r²SCAN-D4//ωB97X-D3(BJ) run on gas-phase dissociation BMe2(OH) → BMe(OH) + CH3 (remark: not checked against measurements) finished: dissociation energy at 0 K = 4.07 eV
r²SCAN-D4//ωB97X-D3(BJ) run on gas-phase dissociation GeMe(OMe) → Ge(OMe) + CH3 (remark: not checked against measurements) finished: dissociation energy at 0 K = 2.60 eV
CCSD(T)//ωB97X-D3(BJ) run on gas-phase dissociation Ge(OEt) → Ge + OEt (remark: not checked against measurements; an atom's spin-orbit lowering may be too small; a structure keeps a stray imaginary mode) finished: dissociation energy at 0 K = 3.71 eV
ωB97M-V//ωB97X-D3(BJ) run on gas-phase dissociation Pt(CO)2(NCMe) → Pt(CO)2 + MeCN, NCMe: acetonitrile (remark: not checked against measurements) finished: dissociation energy at 0 K = 0.36 eV
r²SCAN-D4//ωB97X-D3(BJ) run on gas-phase dissociation GeH2(NMe2) → GeH2 + NMe2 (remark: not checked against measurements) finished: dissociation energy at 0 K = 2.15 eV
ωB97M-V//ωB97X-D3(BJ) run on gas-phase dissociation TaF4(OtBu) → TaF3(OtBu) + F (remark: not checked against measurements) finished: dissociation energy at 0 K = 6.07 eV
B2GP-PLYP-D3(BJ)//ωB97X-D3(BJ) run on the gas-phase dissociation Hf(NMe2)2(OH) → Hf(NMe2)2 + OH (remark: not checked against measurements) finished: dissociation energy at 0 K = 5.44 eV
B2GP-PLYP-D3(BJ)//ωB97X-D3(BJ) run on the gas-phase dissociation GaF3(thf) → GaF2(thf) + F, thf: tetrahydrofuran (remark: not checked against measurements) finished: dissociation energy at 0 K = 5.63 eV